Calculated properties

Formula; Space group; Case; Theory; Result
PtOsTiMg; F-43m; -; DFT-PBE; "density 12.52 g/cm³; energy above competing phases 221 meV/atom; cohesive energy 5.74 eV/atom; states at Fermi level 0.09 per eV per atom"
LCO; Fd-3m; element: Li; r2SCAN+U; mean voltage of taking out all its Li 4.42 V
Pt3Be4Te2; R-3m; -; the learned potential PET-MAD, at its own relaxed structure and not DFT's; "volume in a learned potential, at its own relaxed structure 16.34 Å³ per atom; formation energy in a learned potential, at its own relaxed structures -0.366 eV per atom; energy above rivals in a learned potential, at its own relaxed structures 286 meV per atom"
LaFe5O12; P-31m; -; DFT (r2SCAN); "largest atomic moment 3.73 μB; lead of parallel spins over the best other order -64 meV per magnetic atom"